Calculated properties

Within r²SCAN+rVV10, CHF3 adsorbed on bare rutile SnO2(110) (coverage 0.78 per nm², intact) is found to have a shortest bond from adsorbate F to surface Sn of 2.43 Å, a largest C-F bond length change upon adsorption of 0.061 Å and a largest C-H bond length change upon adsorption of -0.001 Å.